DFT results

* Ca8AsP3I4 (space group R-3m, rhombohedral), O substitutional on As, in the growth that favours it most: r²SCAN+rVV10 with HSE06 band edges (remark: further charges may be stable) energy of defect formation with the Fermi level at the gap centre 0.78 eV